Simulation summary

| Formula | Symmetry | Case | Theory | Result |
|---|---|---|---|---|
| Cd2SSe | Pmn21 | on the lattice of Sn2SSe | DFT-HSE06 | calculated band gap 0.8 eV |
| CoAg2Cu | R3m | -3% uniaxial strain along [0001], other dimensions held | EAM (force field) | elastic strain energy 9.236 meV atom⁻¹; applied uniaxial stress (σ > 0 for tension) -7.063 GPa |
| PbSi4C2Ge3 | R3m | -2.4% biaxial strain in the (0001) plane | DFT (LDA) | density of electronic states g(E) within roughly 0.2 eV on either side of the Fermi level 0.297 states/eV per atom |
| CrTiS4 | Cmmm | - | DFT-PBE | enthalpy of formation -0.8 eV atom⁻¹ |